Simulation summary

At the r2SCAN+rVV10 level, a shorted capacitor of polar (Pca21) ZrO2 (001) between N-ended MoN(0001) electrodes (8 cation planes thick, NiAs-type MoN strained to fit the film, abrupt single-domain model, polarization counted from cubic fluorite) (remark: the same calculation in HSE06 missed its lab check; the electrode is strained by up to 7.6%; an electrode reconstructed) shows a hole barrier (interface that the polarization points toward) of 1.05 eV.